Computed values

crystal  symmetry  case  method  remark  result
α-Al<sub>2</sub>O<sub>3</sub>  -  hafnium-for-aluminum substitution next to a hafnium-for-aluminum substitution (Hf<sub>Al</sub>–Hf<sub>Al</sub>), charge -1, spin 1/2, about Ci symmetry, nucleus: O with 3 Al at 1.83 to 2.11 Å and 1 Hf at 2.13 Å, 2.13 Å from the atom with the most spin, mean of 2 alike  DD-PBE0 on HSE06 geometries  -  isotropic ¹⁷O hyperfine coupling a -5.49 MHz; axial ¹⁷O hyperfine coupling b (A∥ = a + 2b) -4.28 MHz; quadrupole coupling eQVzz/h of ¹⁷O 2.78 MHz; net spin on the atom (in its Voronoi cell) 0.051 electrons
monoclinic HfO2  P21/c  Ta on Hf's site next to Y on Hf's site, charge -1, spin 1/2, about C1 symmetry, nucleus: O with 1 Ta at 2.03 Å and 2 Hf at 2.07 to 2.12 Å, 2.03 Å from the atom with the most spin  r²SCAN on HSE06 geometries  in a test radical the isotropic part was over 25% off the all-electron value  isotropic ¹⁷O hyperfine coupling a 0.06 MHz; axial ¹⁷O hyperfine coupling b (A∥ = a + 2b) -3.00 MHz
monoclinic ZrO<sub>2</sub>  -  carbon-for-oxygen substitution next to a tantalum-for-zirconium substitution (C<sub>O</sub>–Ta<sub>Zr</sub>), charge 0, spin 1/2, on the O site with 4 Zr at a mean 2.21 Å, about C1 symmetry, nucleus: O with 3 Zr at 2.05 to 2.18 Å, 2.95 Å from the atom with the most spin  PBEsol on HSE06 geometries  this charge is never the stable one  isotropic ¹⁷O hyperfine coupling a -5.34 MHz; axial ¹⁷O hyperfine coupling b (A∥ = a + 2b) -3.85 MHz; quadrupole coupling eQVzz/h of ¹⁷O -0.55 MHz; net spin on the atom (in its Voronoi cell) 0.028 electrons